Calculated properties

## rhombohedral MgO2Zn (space group R3m), neutral O vacancy defect (Vac(O)) (next to 3 Mg and 1 Zn), vs. pure elements, 28 atoms/cell
PBEsol results
formation energy: 5.65 eV